Calculated properties

At the r²SCAN+rVV10 level, a surface In atom (bonded to 3 P, and to O of the adsorbate; 0.5 Å below the adsorbate-free surface's top heavy atom) beside intact adsorbed H2O2 on bare InP(110) (coverage 0.68 per nm²) (remark: at best metastable, as a reacted form is lower) shows a shortest In–P bond length of 2.53 Å, a longest In–P bond of 2.54 Å and a surface–adsorbate In–O bond length of 2.36 Å. According to rev-vdW-DF2, the dissociation step Mo(NH3)(PF3)3(ad) → Mo(PF3)3(ad) + NH3(ad) on β-Mo2N(001) with mixed Mo/N termination has a transition-state Mo–N bond length for the bond being broken of 2.44 Å, an absolute value of the transition-state imaginary frequency, frozen slab of 139 1/cm, a q_Bader(ads) at the TS of -0.83 e and a zero-point energy contribution to the forward activation barrier of -0.03 eV. According to ωB97M-V//ωB97X-D3(BJ), gaseous Y(NCO)3 (name: tris(isocyanato)yttrium) has an Y-centred 5s character of the orbital holding the additional electron in the structurally relaxed anion of 46 %, an Y-centred 4d character of the orbital holding the additional electron in the structurally relaxed anion of 32 %, a share of the attached electron's orbital in the relaxed anion not accounted for by the isolated atoms' occupied shells of 19 % and an rms radius of the added electron's orbital at the anion equilibrium geometry of 2.1 Å. At the RPBE//rev-vdW-DF2 level, the reaction Ir(EtCp)(CO)2* → Ir(CO)2* + (EtCp)* on Ir(111) precovered with 1.9 (EtCp) per nm² (slab area 1.61 × 10⁻¹⁴ cm² per cell) (remark: the barrier may be too high, as the path starts above the reactants' lowest state) shows a transition-state energy referenced to the vapor-phase reactant of 1.04 eV and a transition-state energy relative to that on the clean surface, both referenced to the gas phase of 1.83 eV. According to DLPNO-CCSD(T)/CBS//B3LYP-D4 plus ωB97M-V/SMD solvation, water attack on the SiN_x model cluster SiF3-NHSiH3 in the aqueous phase with rupture of the Si–N bond (microsolvated by 2 additional waters, in pure water, associative channel) (remark: this method missed its lab check) has a relative free energy ΔG of the adduct INT3 at 25 °C with the separated reactants as reference of 30.1 kJ/mol, a relative Gibbs energy of TS4 (hydrogen transfer, 25 °C, separated reactants taken as zero) of 37.8 kJ/mol, a ΔG for forming the fourth intermediate, an adduct, from the isolated reactants at 25 °C of -12.9 kJ/mol and a free energy of the product complex with respect to the isolated reactants at 25 °C of -36.6 kJ/mol. At the harmonic transition-state theory on rev-vdW-DF2 level, the AlH2I* → AlH2* + I* step on the (101) face of Al/Cu-terminated θ-CuAl2 (remark: this method missed its lab check on barriers; the saddle has no imaginary mode on a rigid slab) shows a log10 of the rate constant of the forward reaction in s⁻¹ at 200 °C of 12.7, a log10 of the rate constant of the forward reaction in s⁻¹ at 300 °C of 12.8, a log10 of the rate constant of the forward reaction in s⁻¹ at 400 °C of 12.9, a log₁₀(k_−1/s⁻¹), reverse step, per site with θ = 1 for each reacting adsorbate, T = 300 °C of 10.9 and a log10 of the reaction probability per incident gas molecule at 300 °C of 0.0. According to harmonic transition-state theory on r²SCAN+rVV10//rev-vdW-DF2, the formation of SiH3* and H* from SiH4* on the Ni/Si-terminated NiSi(111) slab with Cl preadsorbed at an areal density of 6.9 nm⁻² (slab area 1.16 × 10⁻¹⁴ cm² per cell) (remark: the same calculation in rev-vdW-DF2 missed its lab check on clean surfaces' barriers) has a log10 of the rate constant of the forward reaction in s⁻¹ at 200 °C of 9.1, a log10 of the rate constant of the forward reaction in s⁻¹ at 300 °C of 9.7 and a log10 of the rate constant of the forward reaction in s⁻¹ at 400 °C of 10.1. At the HSE06 level, a near-interfacial V_Ge center in a GeO2-on-Ge(001) stack (3.5 Å deep on the Ge side of interface 1, 4 Ge bonds at the site) (remark: one site in one model; one charge is only metastable; this method missed its lab check) shows a thermodynamic transition level ε(-3/-4) relative to the Ge valence band maximum of 1.01 eV, an E_CBM(Ge) − ε(-3/-4) of -0.34 eV, a (-3/-4) charge transition level above the VBM of amorphous GeO2 of 4.55 eV and a conduction band minimum of amorphous GeO2 minus the (-3/-4) charge transition level of 0.64 eV. At the DD-r²SCAN level, a La atom occupying a Hf lattice site neighboring a W atom occupying a Hf lattice site in ordered Hf0.5Zr0.5O2 (Pc, #7) (chemically ordered alloy, most stable configuration at every charge state) (remark: its two charges lie on unlike sites or axes; not checked against measurements) shows an acceptor level (0/-1) above Ev of 3.99 eV, a d(ET − EV)/dp, 0/-1 level of 15 meV/GPa and a pressure coefficient of the energy separation from the (0/-1) level up to the CBM of -1 meV/GPa. At the LAK on r²SCAN geometries level, an O atom (bonded to 1 In and 3 Zn; 3.17 Å from the defect) at an O vacancy (charge +2; the missing O was bonded to 2 In and 2 Zn; nearest metals In at 2.4 Å, In at 2.5 Å, Zn at 2.5 Å, Zn at 2.9 Å and Zn at 2.9 Å) in amorphous In-Zn oxide (In:Zn = 1:3) (remark: such values missed their lab check; a learned potential made the glass) shows a nuclear quadrupole coupling constant C_Q of ¹⁷O of 2.46 MHz. At the r²SCAN+rVV10 level, the band of the O-H stretch of OH bonded to Si (one mode per cell) at the reacting site after the step O-HfI3* + NH3 → O-HfI2(NH2)* + HI (earlier: HfI4 binds at O-H and loses I as HI) on α-cristobalite SiO2(101) slab bearing 4.9 single silanols (≡Si-OH) per square nanometer of surface (computational cell 1.6 nm² in area) (remark: such values missed their lab check in r2SCAN+rVV10; the product may have lower forms) shows a harmonic frequency of 3826 1/cm, an anharmonic wavenumber estimated from a Morse potential of 3640 1/cm and a harmonic frequency of the deuterated isotopologue (D replacing H) of 2786 1/cm. At the r2SCAN level, a Ga atom (bonded to 4 O; 3.88 Å from the defect) at interstitial H (charge -1; as H on metal; nearest metals Ga at 1.5 Å, Ga at 2.6 Å, Ga at 2.7 Å, In at 2.8 Å and Ga at 3.1 Å) in a-In-Ga-O (cation ratio In:Ga = 1:5) (remark: such values missed their lab check; a learned potential made the glass; usually not the lowest form at this charge; includes a lasting rearrangement of the glass) shows a ⁷¹Ga quadrupole coupling C_Q (eQV_zz/h) of -16.7 MHz and an electric field gradient asymmetry parameter of 0.40.